Calculated properties

* PbSbPS(10-14) (space group R3m): r2SCAN surface energy per unit area 0.3 J/m^2
* SrSn4Te5 (space group I4), temperature: 600, bands: hse06, carriers: holes, doping: 19: AMSET without the carriers' screening of phonons (r²SCAN's bands fitted to HSE06's, with spin-orbit coupling) thermoelectric power from AMSET for 10¹⁹ holes/cm³ at 600 K 383 uV/K, AMSET power factor S²σ at optimal hole doping at 600 K 38.1 μW/(cm K²), p-type PF_max (AMSET, best axis, 600 K) 50.0 μW/(cm K²), thermoelectric power factor (PF) anisotropy ratio, best/worst axis, with hole doping optimized for the best axis (AMSET, T = 600 K) 1.6, dimensionless figure of merit at 600 K, optimized over hole concentration, for an assumed phonon thermal conductivity 1.29
* CoCuBe4 (space group F-43m): PBEsol compression modulus 165 GPa
* ZnIn5O8 (space group F-43m): r²SCAN+rVV10 V/N 13 A^3/atom
* Sr3Ca2Pt4Zn2P6 (space group P-3m1): r²SCAN, from the Fermi surface mean free-carrier plasma frequency ωpl 4.40 eV
* Sc5Pt2Au3Sn3Bi2 (space group Imm2), temperature: 300, bands: hse06, carriers: holes, doping: 19: perturbation theory (r²SCAN) electronic dielectric constant supplied to AMSET 20.6
* Cs2CdSnTe4 (space group I-42m): r²SCAN+rVV10 rigidity modulus 11 GPa, Young's modulus 27 GPa
* Ni4BeSi(001) (space group P4mm): r2SCAN surface energy per unit area 2.1 J/m^2